Calculated properties

| formula | space group | case | theory | mean density of states in a window of roughly ±0.2 eV centred on EF [states/eV per atom] |
|---|---|---|---|---|
| tetragonal V2OTeI2 | P4mm, #99 | under 8 GPa pressure | r2SCAN+rVV10 | 0.575 |